Simulation summary

Crystal, System, Functional, Remark, Initial-state O 1s binding-energy shift (relative to its element's mean in the defect-free film) [eV], Initial-state O 1s binding-energy shift (relative to the same atom without the defect) [eV]
amorphous InGaZnO4, "O atom (bonded to 2 Ga and 1 Zn; 3.91 Å from the defect) at an O vacancy holding two H (charge +2; as one H on metal and a hydroxyl; the missing O was bonded to 2 In and 1 Ga; nearest metals Ga at 1.8 Å, In at 2.1 Å, In at 3.0 Å, Ga at 3.7 Å and Ga at 3.7 Å)", r2SCAN, "not checked against measurements; a learned potential made the glass; without the cell's charged background, about 0.2 eV higher per unit of positive charge; with the core hole its sign may differ", -0.14, 0.10
"In-Ga-Zn oxide (amorphous, 2:1:3 metal atomic ratio)", "O atom (bonded to 3 In and 1 Zn; 2.86 Å from the defect) at an O vacancy holding two H (charge +2; as one H on metal and a hydroxyl; the missing O was bonded to 1 In and 2 Zn; nearest metals Zn at 1.9 Å, In at 2.2 Å, Zn at 2.4 Å, In at 3.1 Å and Zn at 3.6 Å)", r2SCAN, "not checked against measurements; a learned potential made the glass; without the cell's charged background, about 0.2 eV higher per unit of positive charge; with the core hole its sign may differ", 0.34, 0.10
amorphous In-Zn oxide (In:Zn = 1:5), "O atom (bonded to 1 In and 3 Zn; 2.61 Å from the defect) at an O vacancy holding two H (charge +2; as one H on metal and a hydroxyl; the missing O was bonded to 1 In and 3 Zn; nearest metals Zn at 1.9 Å, Zn at 2.2 Å, In at 2.3 Å, Zn at 2.8 Å and Zn at 3.1 Å)", r2SCAN, "not checked against measurements; a learned potential made the glass; without the cell's charged background, about 0.2 eV higher per unit of positive charge; with the core hole its sign may differ", 0.02, 0.04
In2O3 in the amorphous phase, "O atom (bonded to 3 In; 2.70 Å from the defect) at interstitial H (charge -1; as H on metal; nearest metals In at 1.8 Å, In at 2.2 Å, In at 2.8 Å, In at 3.4 Å and In at 3.5 Å)", r2SCAN, "not checked against measurements; a learned potential made the glass; usually not the lowest form at this charge; without the cell's charged background, about 0.2 eV higher per unit of positive charge; with the core hole its sign may differ", -0.07, -0.07